Computed values

An In atom (bonded to 6 O at 2.06 to 2.34 Å) in amorphous InGaZnO4 (defect-free, quenched sample 4) was studied in HSE06 on r2SCAN geometries (remark: such values missed their lab check, which had only other elements; a learned potential made the glass), where its ¹¹⁵In nuclear quadrupole coupling constant (C_Q) equals -275 MHz.